First-principles data

trigonal HfZrVSe6 in P3m1; BLYP; net magnetic moment μ 0.2 μB/atom
Li2PdCrO4 in C2/m; PBE+U; net magnetic moment μ 0.1 μB/atom
Li2CoMn3O8 in R3m; rSCAN; net magnetic moment μ 0.4 μB/atom
tetragonal NaKNiF4 in I4mm, -2.4% biaxial strain in the (001) plane; DFT (PBEsol); net magnetic moment μ 0.3 μB/atom
rutile VO2 in P42/mnm; DFT (PBE); net magnetic moment μ 0.3 μB/atom
cubic Ta3NiGa2B in Fd-3m; DFT (PBE); net magnetic moment μ 0.0 μB/atom
Hf3VO8 in C2/m; DFT (PBEsol); net magnetic moment μ 0.1 μB/atom
orthorhombic HfVN2 in Imm2; DFT (PBEsol); net magnetic moment μ 0.2 μB/atom
tetragonal FeCo4 in I4/mmm, +2% uniaxial strain along [100]; DFT-LDA; net magnetic moment μ 1.7 μB/atom [experiment: unstrained Fe0.2Co0.8 (alloy): saturation moment per atom = 1.95 μB]
rock-salt GdN, -0.5% biaxial strain in the (110) plane; r²SCAN+D3(BJ); net magnetic moment μ 3.5 μB/atom [experiment: unstrained GdN (Fm-3m): saturation moment per atom = 3.3 μB (0 K)]
rhombohedral NiPtF6 in R-3, +1.5% biaxial strain in the (0001) plane; PBE+U; net magnetic moment μ 0.2 μB/atom [experiment: unstrained NiPtF6 (LiSbF6 type, R-3): saturation moment per atom = 0.136 μB (4.2 K, magnetization vs 1/H)]
tetragonal La2TiFeO6 in P4/mmm, at 5 GPa; DFT (PBEsol); net magnetic moment μ 0.1 μB/atom
tetragonal NiMo in P4/mmm, on the lattice of NiCu; DFT (PBEsol); net magnetic moment μ 0.0 μB/atom
Zn2Mn2N in Cmmm; DFT (PBE); net magnetic moment μ 0.0 μB/atom
orthorhombic MnHfO2Br2 in Pmm2, +3.6% uniaxial strain along [010], other dimensions held; vdW-DF-C09; net magnetic moment μ 0.0 μB/atom
orthorhombic ZrCoH3 in Cmcm, spins ferromagnetic; r2SCAN meta-GGA; net magnetic moment μ 0.3 μB/atom